V2CdMnO7 in C2 by r2SCANh (remark: not the ground state; doubtful: it includes the strain energy of another functional's geometry) → mixing energy relative to Mn2V2O7 and Cd2V2O7 in the C2/m structure 13.10 meV/atom